Calculated properties

We ran PET-OMat-S (machine-learned potential) on the (010) surface plane of HfZrSi2 in P2_1/m, monoclinic (5.7 Å thick film) and found that its surface energy per unit area is 1.79 J/m^2.